perturbation theory for the dielectric response (r2SCAN) gives NaBa8Sb7O24 (space group I-4m2) a high-frequency dielectric constant ε∞ used in the polaron model of 6.02.
perturbation theory for the dielectric response (r2SCAN) predicts that orthorhombic Li2Ge2S5 (space group Imm2) has a high-frequency dielectric constant ε∞ used in the polaron model of 4.73.
r2SCAN predicts that Hg2AuPO4 (space group Pbam) has a high-frequency dielectric constant ε∞ used in the polaron model of 5.24.